MACE-MPA-0 (machine-learned potential) gives Sr2TeS [P4/mmm] an energy relative to the composition-weighted average of SrTe and SrS in their Fm-3m forms of 91.95 meV/atom.